Calculated properties

## BaGe (Cmcm), no spin
r2SCAN results
theoretical bandgap energy: 0.00 eV

## Ti₂Au₅As₂ (titanium gold arsenide) (Pmc2₁)
r2SCAN+rVV10 results
E_form: -0.41 eV/atom

## NiTiF6 (P-31m)
r2SCAN+rVV10 results
remark: the magnetic order is undecided
maximum local magnetic moment: 1.71 μ_B
magnetization: 0.24 T
magnetic energy difference ΔE = E_other − E_FM (lowest-energy other order): 0.0 meV per magnetic atom

## Ti₅Fe₂SiC₅ (P4/mmm), double counting: fixed, bands: pbesol, kelvin: 600
PBEsol+DMFT at 600 K with a fixed double counting, paramagnetic results
band gap of the paramagnetic state from DMFT: 0.0 eV
mass enhancement m*/m from DFT+DMFT: 2.37
Sommerfeld coefficient γ per formula unit from DMFT: 41.3 mJ/(mol K²)
largest long-lived local moment along one axis in paramagnetic DMFT: 1.09 μ_B
largest unscreened (instantaneous) local moment along one axis within DMFT: 1.98 μ_B

## AuZn₂Bi intermetallic (P2₁/m)
r2SCAN+rVV10 results
average volume per atom: 20.4 Å³ per atom

## Y2C3Se (C2/m)
r2SCAN results
crystallographic density D_x: 4.47 g/cc
cohesive energy: 6.46 eV/atom

## AuAl₃S₅ (gold aluminum sulfide) (P3m1), nonmagnetic calculation
r2SCAN+rVV10 results
crystallographic density D_x: 4.26 g/cc
cohesive energy: 4.38 eV/atom

## Pt2MnAl (I4/mmm), (112) surface
r2SCAN results
work function Φ: 4.80 eV